Q: What does HSE06 hybrid DFT give for C on B's site next to interstitial H in BN in F-43m (charge +1, spin 1/2, about C3v symmetry, nucleus: B with 4 N at 1.54 to 1.62 Å, 2.58 Å from the atom with the most spin, mean of 6 alike) (remark: in a test radical the isotropic part was over 25% off the all-electron value)?
A: The isotropic ¹¹B hyperfine coupling a is 3.50 MHz and the axial ¹¹B hyperfine coupling b (A∥ = a + 2b) is 1.16 MHz.

Task: estimate the binary-encounter-Bethe (BEB) theory on Hartree-Fock orbitals with an ωB97M-V threshold result for gaseous FeF(CO)4 (name: tetracarbonylfluoroiron) (remark: not checked against measurements; its ionization threshold is unsure).
Answer: electron-impact ionization rate coefficient (Maxwellian electrons, kT = 2 eV) 2.3e-16 m³/s, electron-impact ionization rate coefficient (Maxwellian electrons, kT = 3 eV) 1.5e-15 m³/s and electron-impact ionization rate coefficient (Maxwellian electrons, kT = 5 eV) 9.9e-15 m³/s